Q: What does DD-r2SCAN give for interstitial Zr in monoclinic ZrO2 (P21/c) (net spin 0 μB at charge +4 and 1 μB at charge +3) (remark: an unsure charge correction; the host also self-traps holes; such barriers missed their lab check, and real ones can be far lower)?
A: The classical capture barrier from the configuration-coordinate curves (hole capture at charge +3) is 1.98 eV and the Marcus capture barrier (hole capture at charge +3) is 1.67 eV.

Q: What does DFT (r2SCAN) give for Mg on Al's site next to a vacancy of O in alpha-Al2O3 (R-3c) (net spin 1 μB at charge 0 and 0 μB at charge -1) (remark: from an extrapolated curve; such barriers missed their lab check, and real ones can be far lower)?
A: The classical capture barrier from the configuration-coordinate curves (hole capture at charge -1) is 0.94 eV.